{"compound": "InGaZnO4 (R3m) with W on 6.25% of the Ga sites (7.7×10²⁰ cm⁻³)", "system": "crystal with Ga and Zn in separate layers, periodic array of neutral dopants, at the undoped r2SCAN lattice, site symmetry 3m, no spin-orbit coupling", "method": "LAK on r2SCAN geometries", "remark": "not checked against measurements; another form is close in energy, and other methods may prefer it", "W-projected weight of the conduction-band edge [%]": 0.8, "CBM spin splitting (minority − majority) [eV]": 0.020}